{"compound": "AcH2", "space_group": "Fm-3m", "system": "(111) surface, 6.7 Å film", "method": "r²SCAN+rVV10", "WF [eV]": 2.10}
{"compound": "(110)-oriented FeNi3ZnAl3 surface", "space_group": "P4mm", "system": "6.2 Å film", "method": "DFT-PBE", "γ_surf [J/m2]": 1.66}
{"compound": "chalcopyrite MgSiN2", "method": "DFT (LDA)", "cell volume per atom [Å^3/atom]": 10.4}
{"compound": "2H-WSe2", "system": "neutral tungsten vacancy, under +0.8% of biaxial strain in the (0001) plane, 24-atom cell", "method": "PBE+D3(BJ)", "remark": "doubtful: the moment doesn't fit the electron count, so bands are partly filled on this k-mesh", "total spin magnetic moment of the cell [μB]": 0.681, "largest single-site spin moment (m_max) [μB]": 0.103}
{"compound": "HfZr2Se6", "space_group": "R-3", "system": "free-standing 2D crystal, 1 layer", "method": "HSE06@PBE", "theoretical energy band gap [eV]": 1.41}
{"compound": "211 MAX phase V2AlC", "system": "neutral carbon vacancy, 32-atom cell, from the pure elements", "method": "vdW-DF-cx", "remark": "doubtful: it includes the strain energy of another functional's geometry", "formation energy [eV]": 2.67}
{"compound": "ordered Ge0.5Si0.5O2", "space_group": "P2_1", "system": "gallium substituting for silicon, 1 in 4", "method": "DFT-PBEsol", "theoretical largest E_g near the Fermi energy [eV]": 3.719, "theoretical gap between the highest occupied and lowest unoccupied levels [eV]": 0.023}
{"compound": "Al2Ga3As5", "space_group": "Cm", "system": "Ti substituting for Al (site 2 of 2), 1 in 6", "method": "DFT (LDA)", "total spin magnetic moment of the cell [μB]": 1, "largest single-site spin moment (m_max) [μB]": 0.953}